DFT results

Calculations on omega-Nb (P6/mmm) with PBEsol yield a mean density of states in a window of roughly ±0.2 eV centred on EF of 0.922 states/eV per atom and a Fermi-surface average of vF of 4.526 10⁵ m/s.
Calculations on Cd2Si2PSb3 (C2) with PBEsol yield a bulk modulus B0 of 57 GPa.
With LDA, we obtain for InB₃Sb₂As₂ (R3m) a calculated band gap of 0.00 eV.
With optB88-vdW, we obtain for Al₂TaHf₃C₂ (P3m1) a volume per atom of 16.1 A^3/atom.
With r2SCAN+D4, we obtain for Be₂MgSeS₂ (Cc) ([001] axis strained uniaxially by -2.4%) an E_strain of 3.392 meV atom⁻¹ and a stress along the uniaxial loading direction (positive for tension) of -2.495 GPa.
With vdW-DF3-opt2, we obtain for La2Au (R-3m) (on the lattice of La2Rh) a mean density of states in a window of roughly ±0.2 eV centred on EF of 1.142 states/eV per atom and a Fermi-surface average of vF of 3.380 10⁵ m/s.
With PBEsol, we obtain for PbTe₂ (Pa3̄) (remark: without LO-TO splitting) a highest-frequency Γ mode without LO–TO splitting of 174 cm-1.
With LDA, we obtain for HgNiYGe₂ (I4̄m2) (+1.5% biaxial strain parallel to (001)) a mean density of states in a window of roughly ±0.2 eV centred on EF of 0.257 states/eV per atom, an E_strain of 3.372 meV atom⁻¹ and an average in-plane stress (tensile positive) of 1.940 GPa.